Computed values

crystal & space group & functional & color coordinate L* & redness (a*) & CIELAB b* (+ yellow, − blue) & C* (CIELAB color) \\
\hline
Ga$_2$In$_3$Au$_8$ & C2/m & DFT (r2SCAN) & 90 & -1 & 3 & 3 \\
PbTh$_2$N$_2$ & I4/mmm & DFT (r2SCAN) & 57 & -4 & -21 & 21 \\